DFT results

Formula; Symmetry; Functional; Remark; Highest zone-center phonon frequency [cm⁻¹]
AuTlBr4; C2/m; rVV10; without LO-TO splitting; 222
YCu4Al2; I4/mmm; PBEsol; without LO-TO splitting; 479
CuTiGe; I4/mmm; PBEsol; without LO-TO splitting; 295
Rh2CoCu2Al5; Amm2; r²SCAN; "doubtful; without LO-TO splitting"; 359